r2SCAN on r2SCAN+rVV10 geometries predicts that a surface O atom (bonded to H and Si, and to Hf of the adsorbate; 0.3 Å below the adsorbate-free surface's top heavy atom) beside the adsorbed product of the step (O)2HfCl2* + H2O → (O)2HfCl(OH)* + HCl (earlier: HfCl4 binds at O-H and loses Cl as HCl, then the grafted group loses Cl as HCl to another O-H) on a-SiO2 (4.1 OH/nm²) (θ = 0.69 nm⁻²) (remark: one small patch, and a learned potential made the glass; the surface is metastable, as it has a lower form; the product may have lower forms) has a Q_Bader of O (ground state) of -1.51 e and an atoms-in-molecules (AIM) charge on O with the core vacancy present and its charge counted of -0.90 e.